DFT results

When an O atom (bonded to 2 In, 1 Ga and 1 Zn; 3.02 Å from the defect) at an O vacancy (charge 0; the missing O was bonded to 1 In, 1 Ga and 1 Zn; nearest metals Zn at 1.6 Å, Ga at 1.9 Å, In at 1.9 Å, Ga at 2.6 Å and Ga at 3.0 Å) in amorphous InGaZnO4 is calculated with DFT-r2SCAN (remark: not checked against measurements; a learned potential made the glass; with the core hole its sign may differ), the initial-state O 1s core-level binding energy shift relative to the O average in the defect-free film is -0.33 eV and the defect-induced initial-state shift in the O 1s binding energy of the same atom is -0.01 eV.